| formula | space group | case | method | result | measured |
|---|---|---|---|---|---|
| Ta2Nb2Ir | Fmmm | - | HSE06 | density of states N(E) averaged over approximately EF ± 0.4 eV 0.520 states/eV per atom | - |
| Pt₃Nb₂S₈Se₂ | P-3m1 | - | r2SCAN+D3(BJ) | density of states N(E) averaged over approximately EF ± 0.4 eV 0.297 states/eV per atom | - |
| GaIn₄Te₄Se | Imm2 | neutral vacant Te site (VTe) (site 1 of 4), 30-atom cell | r2SCAN+SOC | density of states N(E) averaged over approximately EF ± 0.4 eV 0.371 states/eV per atom | - |
| Sc₅AsTe₅ | C2/m | - | r2SCAN | density of states N(E) averaged over approximately EF ± 0.4 eV 0.389 states/eV per atom | - |
| GaIn₃NAs₃ | P1 | Pb substituting for Ga (PbGa), 1 in 4 | r2SCAN-L | density of states N(E) averaged over approximately EF ± 0.4 eV 0.118 states/eV per atom | - |
| BiSn₄La₃ | I4/mcm | Ga substituting for Sn (GaSn), 1 in 16 | r2SCAN | density of states N(E) averaged over approximately EF ± 0.4 eV 0.521 states/eV per atom | - |
| MnFe4Co2 | Fmm2 | - | PBEsol | density of states N(E) averaged over approximately EF ± 0.4 eV 1.114 states/eV per atom; spin polarisation near the Fermi level -8.44 %; largest atomic spin magnetic moment 2.580 Bohr magnetons | - |
| Fe₅Si₃ | Im-3m | - | MS-B86bl | density of states N(E) averaged over approximately EF ± 0.4 eV 0.411 states/eV per atom; spin polarisation near the Fermi level 74.59 %; largest atomic spin magnetic moment 2.667 Bohr magnetons | Fe5Si3 (D8_8 (Mn5Si3 type), P63/mcm): ordered moment = 1.55 μB (for Fe, 0 K, 6g site) |
| Sn₃TaS₂Se₆ | P3m1 | - | optB86b-vdW | density of states N(E) averaged over approximately EF ± 0.4 eV 0.225 states/eV per atom | - |
| ErNi4Cd | F-43m | - | HSE06 | density of states N(E) averaged over approximately EF ± 0.4 eV 0.393 states/eV per atom; spin polarisation near the Fermi level -16.45 %; largest atomic spin magnetic moment 2.867 Bohr magnetons | - |
| Ga4N3As | Cm | - | r2SCAN | density of states N(E) averaged over approximately EF ± 0.4 eV 0.053 states/eV per atom | - |
| MoTiTe₄ | P-3m1 | - | HSE06 | density of states N(E) averaged over approximately EF ± 0.4 eV 0.129 states/eV per atom | - |
| AuCuPd₇ | Cm | - | r2SCAN | density of states N(E) averaged over approximately EF ± 0.4 eV 1.301 states/eV per atom; Voigt–Reuss–Hill shear modulus 46.28 GPa; VRH-averaged elastic modulus E 127.8 GPa; mixing enthalpy with respect to C2/m Pd₇Cu₂ and C2/m Pd₇Au₂ -1.099 meV atom⁻¹; Poisson's ratio νH in the Hill approximation 0.381; longitudinal wave velocity of the polycrystalline aggregate 4.387 km/s | - |
| Ge3C2 | I-4m2 | - | LDA | density of states N(E) averaged over approximately EF ± 0.4 eV 0.101 states/eV per atom | - |
| YB4 | P4/mbm | Sc substituting for Y, 1 in 8 | HSE06 | density of states N(E) averaged over approximately EF ± 0.4 eV 0.096 states/eV per atom | - |
| CuNiY₂C | P4/mmm | - | MS-PBEl | density of states N(E) averaged over approximately EF ± 0.4 eV 0.612 states/eV per atom | - |